DFT (r2SCAN) gives Au2RuMoO6 in #5 a volume per atom of 15 Å³ per atom. r2SCAN+U predicts that AuCrF3 in #1 (remark: the magnetic order is undecided) has a maximum magnetic moment on an individual atom of 2.49 μB, a magnetization of 0.00 T, a magnitude of the spin polarization at the Fermi level of 2 % and a ferromagnetic stabilization energy relative to the lowest competing magnetic order of -5 meV per magnetic atom. DFT (r2SCAN) predicts that Hf3Pd4Bi4 in #215 has a magnetization M of 0.0 μ_B/atom. a learned potential, on a structure that the potential relaxed and DFT didn't gives In2F in #164 a MLIP-relaxed volume (no DFT relaxation) of 20.04 Å³ per atom, a MLIP formation energy (MLIP-relaxed structure, no DFT relaxation) of -0.975 eV atom⁻¹ and a ΔE_MLIP vs. competing phases (MLIP-relaxed, not DFT-relaxed) of 247 meV atom⁻¹.